DFT results

| compound | symmetry | case | functional | remark | result |
|---|---|---|---|---|---|
| sapphire (aluminium oxide) | - | defect pair of C substituting for Al and Cl substituting for O, in its lowest form at each charge | HSE06 | not checked against measurements | change in formation energy at a hydrostatic volume change of -1.5% (charge +2, Fermi level at the valence band top) 353 meV; change in formation energy at a hydrostatic volume change of +1.5% (charge +2, Fermi level at the valence band top) -361 meV; change in formation energy at -2% biaxial strain in the (001) plane (charge +2, Fermi level at the valence band top) 388 meV; change in formation energy at +2% biaxial strain in the (001) plane (charge +2, Fermi level at the valence band top) -34 meV; change in formation energy at -1% strain under uniaxial stress along [100] in the most favourable orientation (charge +2, Fermi level at the valence band top) 6 meV; change in formation energy at +1% strain under uniaxial stress along [100] in the most favourable orientation (charge +2, Fermi level at the valence band top) -39 meV |
| diamond cubic Si | Fd-3m | Bi on Si's site next to interstitial C, in its lowest form at each charge | HSE06 | - | change in formation energy at a hydrostatic volume change of -1.5% (charge +1, Fermi level at the valence band top) 225 meV; change in formation energy at a hydrostatic volume change of +1.5% (charge +1, Fermi level at the valence band top) -219 meV; change in formation energy at -2% biaxial strain in the (001) plane in the most favourable orientation (charge +1, Fermi level at the valence band top) 115 meV; change in formation energy at +2% biaxial strain in the (001) plane in the most favourable orientation (charge +1, Fermi level at the valence band top) -427 meV; change in formation energy at -1% strain under uniaxial stress along [110] in the most favourable orientation (charge +1, Fermi level at the valence band top) 39 meV; change in formation energy at +1% strain under uniaxial stress along [110] in the most favourable orientation (charge +1, Fermi level at the valence band top) -115 meV |